Computed values

RbFeC$_2$O$_6$ [No. 146] | r2SCAN+U+rVV10 | net moment 0.00 μB/atom
Ba3B14 [P4/mmm] | r2SCAN+rVV10 | net moment 0.00 μB/atom
ZnPt2Ru3O12 [P-421m] | r2SCAN | net moment 0.00 μB/atom
Bi$_3$Ag$_{25}$O$_{18}$ [No. 147] | r2SCAN | net moment 0.00 μB/atom
BiLi$_3$O$_4$ [No. 13] | r2SCAN+rVV10 | net moment 0.00 μB/atom
Ba$_2$GeTe$_4$ [No. 11] | r2SCAN+rVV10 | net moment 0.00 μB/atom
Co$_3$GeSi$_5$ [No. 156] | r2SCAN | net moment 0.00 μB/atom
AuRe8Te8Se8Cl31 [P1, triclinic] | HSE06+D3 | net moment 0.00 μB/atom
Hf4Ni3Pd9 [P-6m2] | r2SCAN | net moment 0.00 μB/atom
Ba$_4$K$_2$O$_5$ [No. 166] | r2SCAN+rVV10 | net moment 0.00 μB/atom
IrCaSi [No. 62] | r2SCAN | net moment 0.00 μB/atom
Mg8Cd8Zn16GeTe31 [Cm] | HSEsol | net moment 0.00 μB/atom
Mo$_6$WTi$_{21}$N$_{30}$ [No. 162] | r2SCAN | net moment 0.00 μB/atom
Re$_2$V$_2$TaHf [No. 44] | r2SCAN | net moment 0.00 μB/atom
AlOBr [No. 29] | HSE06+D3 | net moment 0.00 μB/atom
AlZnSiN$_3$ [No. 4] | r2SCAN | net moment 0.00 μB/atom
La2O2(SO4) [C2/c] | HSE06 | net moment 0.00 μB/atom
Mg17Zn12 [I-43m] | r2SCAN | net moment 0.00 μB/atom
Al$_7$Ti$_3$ [No. 115] | r2SCAN | net moment 0.00 μB/atom
CdRb$_2$O$_2$ [No. 139] | r2SCAN | net moment 0.00 μB/atom
GaCu$_3$Ni [No. 8] | r2SCAN | net moment 0.00 μB/atom
NiRh2Pt2 [I4/mmm] | r2SCAN | net moment 0.19 μB/atom
TiZr$_3$N$_5$ [No. 8] | r2SCAN | net moment 0.00 μB/atom
Ta$_2$Se [No. 129] | rev-vdW-DF2 | net moment 0.00 μB/atom